crystal; symmetry; system; method; volume [Å3/atom]
rhombohedral GaBAs2; R3m; at 7.5 GPa; r2SCAN; 16.9
rhombohedral Cu5S4Te; R3m; -; r2SCAN; 18.6
monoclinic Ag2MnInO4; C2/m; -; HISS; 13.4
K2MgTiTe4; I-42m; -; PET-OMAD-S (machine-learned potential); 32.3